Computed values

Q: What does rVV10 give for Cd3SnSe2Te2 (#6)?
A: The mean bond length between the Cd site and its 3 nearest neighbours is 2.983 angstrom.